First-principles data

Within DD-PBE0 on HSE06 geometries, a Nb atom occupying a Zr lattice site neighboring a C atom occupying an O lattice site (Nb_Zr–C_O) in monoclinic ZrO2 in P21/c, monoclinic (charge 0, spin 1/2, on the O site with 4 Zr at a mean 2.21 Å, about C1 symmetry, nucleus: Zr with 6 O at 2.04 to 2.32 Å and 1 C at 2.27 Å, 2.27 Å from the atom with the most spin) (remark: hardly checked against measurements for such a metal; this charge is never the stable one; the isotropic part is numerically unsure by about 3 MHz; the isotropic part lacks core polarization) is found to have an isotropic hyperfine parameter a for zirconium-91 of -23.5 MHz. a bilayer of α-In2Se3-type Ga2Te3 (fourfold side down) on α-In2Se3-type Ga2Te3 (fourfold side up) in AcBbA BcCaB stacking (sites lettered from the bottom, anions in capitals) was studied in rev-vdW-DF2 (remark: not checked against measurements; rough, as the gap is nearly or fully closed; a layer's own planes slip at some shifts, so it may keep its form only by symmetry), where its absolute VBM position (referenced to the vacuum above) equals -5.261 eV and its EC − E_vac,top equals -5.189 eV. Within RPBE, interstitial F neighboring substitutional C (F_i–C_Ge) in Ge (at the measured lattice, charge -1, C2v symmetry, local vibrational mode: the 2nd highest of 3) (remark: the cell may be too small) is found to have a vibrational wavenumber in the harmonic approximation using a cell with 64 sites and a single k point of 544 cm⁻¹. Within PBEsol on HSE06 geometries, substitutional Bi (Bi_Si) in Si (charge 0, spin 1/2, about Td symmetry, nucleus: Si with 4 Si at 2.36 Å, 5.91 Å from the atom with the most spin, mean of 24 alike) (remark: the cell is far too small for this state; rough, as it's sensitive to the k-mesh; the isotropic part lacks core polarization) is found to have an A_iso(²⁹Si) of -6.62 MHz and a b(²⁹Si) (A∥ = a + 2b) of -0.09 MHz. An O atom (bonded to 2 In, 1 Ga and 1 Zn; 3.61 Å from the defect) at an O vacancy (charge +2; the missing O was bonded to 1 In, 1 Ga and 1 Zn; nearest metals Zn at 2.4 Å, Ga at 2.8 Å, In at 2.9 Å, Ga at 3.1 Å and Ga at 3.2 Å) in amorphous InGaZnO_x (In/Ga/Zn molar ratio 1/2/1) was studied in r2SCAN (remark: not checked against measurements; a learned potential made the glass; without the cell's charged background, about 0.2 eV higher per unit of positive charge; with the core hole its sign may differ), where its initial-state contribution to the O 1s binding energy shift from the average over O atoms in the defect-free film equals 0.00 eV and its O 1s binding energy shift without final-state effects, relative to the same atom in the absence of the defect equals 0.12 eV. An O atom (bonded to 3 Ga; 3.30 Å from the defect) at an O vacancy (charge +2; the missing O was bonded to 3 Ga; nearest metals Ga at 2.2 Å, Ga at 2.4 Å, Ga at 2.5 Å, Ga at 2.5 Å and Ga at 2.8 Å) in amorphous Ga-Zn oxide (Ga:Zn = 5:1) was studied in r2SCAN (remark: not checked against measurements; a learned potential made the glass; includes a lasting rearrangement of the glass; without the cell's charged background, about 0.2 eV higher per unit of positive charge; with the core hole its sign may differ), where its initial-state contribution to the O 1s binding energy shift from the average over O atoms in the defect-free film equals -0.20 eV and its O 1s binding energy shift without final-state effects, relative to the same atom in the absence of the defect equals -0.16 eV. the reaction Ni(EtCp)2* → Ni(cyclo[C(CHCH3)CHCHCHCH])(EtCp)* + H* on Ni/Si-terminated NiSi(111) precovered with 2.6 H per nm² (A = 1.54 nm²) was studied in RPBE//rev-vdW-DF2 (remark: any barrier to entering the layer is left out), where its apparent activation energy relative to the gas-phase reactant equals 0.70 eV. An O atom (bonded to 3 In; 2.95 Å from the defect) at an O vacancy with one H 2.8 Å away (charge -1; as H on metal; the missing O was bonded to 4 In; the metals nearest to the vacant site are In at 1.7 Å, In at 2.0 Å, In at 2.2 Å, In at 2.4 Å and Ga at 3.4 Å) in amorphous InGaZnO_x (In/Ga/Zn molar ratio 3/2/1) was studied in LAK on r2SCAN geometries (remark: such values missed their lab check; a learned potential made the glass; it may ionize in a larger cell; metals trap two of the electrons, and in HSE06 such forms are almost never as stable as charge +1), where its C_Q(¹⁷O) equals 5.41 MHz.